Simulation summary

- monoclinic VSbO5 (C2/c, No. 15), point defect v_V[0], 28-atom supercell: r2SCAN+D3(BJ)-ATM net spin moment of the cell 3 μB, largest spin moment on one atom 0.830 μB
- triclinic MgAuF5 (P-1, No. 2), point defect Au_Mg[0], 28-atom supercell: DFT-r2SCAN net spin moment of the cell 1 μB, largest spin moment on one atom 0.551 μB
- γ-WO3, point defect Pb_W (site 2 of 2), 1 out of 8: rVV10 (remark: doubtful: the moment doesn't fit the electron count, so bands are partly filled on this k-mesh) net spin moment of the cell 1.581 μB, largest spin moment on one atom 0.135 μB
- monoclinic CdAt3 (C2, No. 5), point defect V_At[0] (site 2 of 4), 32-atom supercell: HLE17 net spin moment of the cell 1 μB, largest spin moment on one atom 0.233 μB
- triclinic TlHSnF6 (P1, No. 1), point defect Sb_Sn, 1 out of 4: DFT-r2SCAN net spin moment of the cell 1 μB, largest spin moment on one atom 0.174 μB
- MnAlGe (Pnma), neutral Al vacancy, 24-atom cell: DFT-PBEsol net spin moment of the cell 2.999 μB, largest spin moment on one atom 1.699 μB
- Rb2MnI6 (Fm-3m), neutral I vacancy, 36-atom cell: DFT-r2SCAN (remark: doubtful) net spin moment of the cell 13 μB
- InYAl2N4 (P3m1), neutral Y vacancy, under +3% of biaxial strain in the (0001) plane (on the ordered crystal's own axes), 32-atom cell: OFR2 (remark: doubtful) net spin moment of the cell 3 μB
- trigonal Mg2HgZnTe4 (P3m1, No. 156), point defect V_Zn[0], 32-atom supercell: WC (remark: doubtful: the moment doesn't fit the electron count, so bands are partly filled on this k-mesh) net spin moment of the cell 1.626 μB, largest spin moment on one atom 0.208 μB
- delafossite LaCuO2 (R-3m), Pt substituting for Cu, 1 in 8: DFT-r2SCAN net spin moment of the cell 1 μB, largest spin moment on one atom 0.624 μB
- monoclinic Co3Se4O10Cl2 (C2/m, No. 12), point defect V_Se[0], 38-atom supercell: BEEF-vdW net spin moment of the cell 18 μB, largest spin moment on one atom 2.732 μB
- kyanite (Al2SiO5) (P-1), Fe substituting for Si (site 2 of 2), 1 in 4: PBEsol+SOC net spin moment of the cell 3.998 μB, largest spin moment on one atom 3.064 μB, largest orbital moment on one atom, in size 0.005 μB
- monoclinic CuFeI4 (C2, No. 5), point defect Ru_Fe, 1 out of 6: DFT-r2SCAN (remark: doubtful: a missing or small moment may come from starting with too little spin, or none) net spin moment of the cell 4 μB
- chalcopyrite AgAlS2, point defect Fe_Ag, 1 out of 8: DFT-r2SCAN net spin moment of the cell 3 μB, largest spin moment on one atom 2.755 μB
- trigonal YF3 (P-3c1, No. 165), point defect V_F[0] (next to 6 F and 3 Y), 24-atom supercell: rSCAN net spin moment of the cell 1 μB, largest spin moment on one atom 0.191 μB
- orthorhombic MnGaAlO4 (Cmcm, No. 63), point defect V_Al[0], 28-atom supercell: DFT-PBEsol (remark: not the ground state) net spin moment of the cell 17 μB, largest spin moment on one atom 3.669 μB
- trigonal NaBaGaF6 (P312, No. 149), point defect Pb_Na, 1 out of 6: DFT-PBEsol net spin moment of the cell 1 μB, largest spin moment on one atom 0.185 μB
- delafossite CuInO2, point defect Ge_O, 1 out of 26: AM05 net spin moment of the cell 2.001 μB, largest spin moment on one atom 0.396 μB
- monoclinic CaBi2O4 (C2/m, No. 12), point defect Zr_Bi, 1 out of 8: r2SCAN+rVV10 (remark: doubtful) net spin moment of the cell 0.333 μB, largest spin moment on one atom 0.023 μB
- trigonal ZnS (P3m1, No. 156), point defect Na_Zn (site 2 of 8), 1 out of 24: r2SCAN+D3(BJ)-ATM (remark: doubtful) net spin moment of the cell 0.000 μB, largest spin moment on one atom 0.000 μB
- monoclinic ordered GeS0.5Se1.5 (Cm, No. 8), point defect As_Se (site 3 of 3), As doping level: 5.56%: r2SCAN+D3(BJ) net spin moment of the cell 1 μB, largest spin moment on one atom 0.440 μB
- wurtzite CdTe (P63mc), Ta substituting for Cd, 1 in 18: r2SCAN+D3(BJ)-ATM (remark: doubtful: the moment doesn't fit the electron count, so bands are partly filled on this k-mesh) net spin moment of the cell 2.75 μB, largest spin moment on one atom 1.605 μB
- Al3P2As (P-4m2), Pb substituting for Al (site 4 of 4), 1 in 24: DFT (LDA) (remark: doubtful) net spin moment of the cell 0.000 μB, largest spin moment on one atom 0.000 μB
- tetragonal MoCoGa (I4mm, No. 107), point defect V_Ga[0], 27-atom supercell: DFT-r2SCAN (remark: doubtful) net spin moment of the cell 6.385 μB
- Hf3GeO8 (P2/m), neutral Hf vacancy (site 1 of 2), 24-atom cell: DFT-PBEsol net spin moment of the cell 4 μB, largest spin moment on one atom 0.756 μB
- tetragonal MnPt14Pd (P4/mmm, No. 123), point defect V_Pt[0] (site 2 of 5), 32-atom supercell: DFT-PBEsol (remark: doubtful) net spin moment of the cell 9.788 μB
- monoclinic wolframite ScNbO4, point defect Re_Nb, Re doping level: 12.5%: DFT-PBEsol net spin moment of the cell 2 μB, largest spin moment on one atom 0.941 μB
- rhombohedral In6GaP3As4 (R3m, No. 160), point defect Si_As (site 4 of 4), 1 out of 16: DFT-HSE06 (remark: doubtful) net spin moment of the cell 0.000 μB, largest spin moment on one atom 0.000 μB
- wolframite-type ScTaO4 (P2/c), Ir substituting for Ta, 25% Ir: DFT-PBEsol net spin moment of the cell 2 μB
- rhombohedral Al7As6Sb (R3m, No. 160), point defect As_i[0], 42-atom supercell: TASK net spin moment of the cell 1 μB, largest spin moment on one atom 0.284 μB
- triclinic Cs2AgNbS4 (P-1, No. 2), point defect Pb_Ag, 1 out of 4: DFT (LDA) net spin moment of the cell 1.005 μB, largest spin moment on one atom 0.224 μB
- tetragonal PdFeCl4 (I-4, No. 82), point defect V_Cl[0], 24-atom supercell: DFT-r2SCAN net spin moment of the cell 17 μB, largest spin moment on one atom 3.722 μB